## Hf2Pt3S7Se3, neutral Se vacancy (site 1 of 3) in a sheet, 30-atom cell
BEEF-vdW results
theoretical widest gap near the Fermi level: 0.678 eV
theoretical gap between filled and empty levels: 0.560 eV

## CsVN2 (space group Fd-3m), Nb substituting for V, 1 in 8
DFT-PBEsol results
theoretical widest gap near the Fermi level: 0.635 eV
theoretical gap between filled and empty levels: 0.635 eV

## AlGeS3 (space group P-31m)
M06-SX results
theoretical band gap: 2.97 eV

## tetragonal SrAg5In (space group I-4m2), (100)-oriented surface, thickness t = 7.2 Å
DFT-PBEsol results
density of states within about 0.2 eV of the Fermi level: 0.363 states/eV per atom

## monoclinic PtGeS4 (space group P2/m)
rev-vdW-DF2 results
volume: 19.2 Å³/atom

## monoclinic MoReS3Se (space group Cm), freestanding sheet, layer count 2
rVV10 results
remark: doubtful
work function: 4.38 eV

## Sc5GeTe4 (space group I4/m), (100) surface, 9.1 Å film
optPBE-vdW results
remark: doubtful: it includes the strain energy of another functional's geometry
surface energy: 0.87 J/m2

## orthorhombic YWN3 (space group Ama2)
GW (G0W0 from r²SCAN) results
theoretical band gap: 2.48 eV

## tetragonal Sc2IrAg (space group P4/mmm), lead-for-silver substitution (Pb_Ag), substitution level 1/8
SOGGA results
density of states within about 0.4 eV of the Fermi level: 0.613 states/eV per atom

## monoclinic Mg4W3TeO16 (space group C2)
DFT-HSE06 results
density: 6.523 g/cm³
mean distance to the nearest neighbour: 1.881 Å
lattice constant a: 9.378 Å
lattice constant b: 11.33 Å
lattice constant c: 6.741 Å
β of the conventional cell: 132.8 °

## cubic RbNa2Bi (space group Fm-3m), (110)-oriented surface, thickness t = 8.5 Å
DFT-HSE06 results
ionization energy: 3.28 eV

## monoclinic Pd3Au4Cu (space group C2/m), neutral gold-site vacancy (V_Au) (next to 4 Au, 3 Cu and 5 Pd), 32-atom host supercell
r²SCAN+SOC results
remark: doubtful: the average over energy may be far from the value at the Fermi level itself, and can even change the other way
density of states within about 0.4 eV of the Fermi level: 0.553 states/eV per atom

## cubic radium oxide (space group Fm-3m), (110)-oriented surface, thickness t = 4.0 Å
DFT-HSE06 results
theoretical band gap: 2.53 eV

## orthorhombic GaSBr (space group Pmn21)
rVV10 results
bulk modulus: 23 GPa

## PtAu2Zn (space group P4mm), Al substituting for Zn, 25% Al
r²SCAN+rVV10 results
density of states within about 0.4 eV of the Fermi level: 0.281 states/eV per atom

## 6H-silicon carbide, magnesium-for-silicon substitution (Mg_Si) (site 3 of 3), substitution level 1/24
DFT-r2SCAN results
net spin moment of the cell: 2 μB
largest spin moment on one atom: 0.362 μB

## orthorhombic Ca2VN3 (space group Cmc21), molybdenum-for-vanadium substitution (Mo_V), substitution level 1/6
DFT-PBEsol results
net spin moment of the cell: 0.997 μB
largest spin moment on one atom: 0.182 μB

## PtCuZn3Sn2 (space group P63/mmc), neutral Sn vacancy, 42-atom cell, from the pure elements
r²SCAN+rVV10 results
defect formation energy: 1.25 eV

## hcp iron, substitutional tin (Sn_Fe), substitution level 1/36
DFT-r2SCAN results
lattice constant a: 2.554 Å
lattice constant c: 4.408 Å
mean distance from the doped site to its 12 nearest neighbours: 2.679 Å
change in volume per atom: 26.23 %

## Ti4AlAsN2 (space group P-6m2), neutral N vacancy, 32-atom cell
DFT-r2SCAN results
density of states within about 0.4 eV of the Fermi level: 0.512 states/eV per atom

## trigonal Ca3AuAl3Ge2 (space group P31m), neutral aluminum-site vacancy (V_Al), 27 atoms per supercell, pure elements as reference
DFT-PBEsol results
defect formation energy: 1.38 eV

## orthorhombic ZnTeMoO6 (space group P21212), tantalum-for-molybdenum substitution (Ta_Mo), substitution level 1/4
r²SCAN+D3(BJ) results
lattice constant a: 5.013 Å
lattice constant b: 5.185 Å
lattice constant c: 8.858 Å
mean distance from the doped site to its 4 nearest neighbours: 1.871 Å
change in volume per atom: -1.098 %

## orthorhombic Tl2O2ClBr (space group Pmm2), selenium-for-bromine substitution (Se_Br), substitution level 1/4
TASK results
net spin moment of the cell: 1.002 μB
largest spin moment on one atom: 0.646 μB

## tetragonal Ru3RhAl4 (space group I4/mmm), (100)-oriented surface, thickness t = 8.4 Å
DFT (LDA) results
work function: 4.88 eV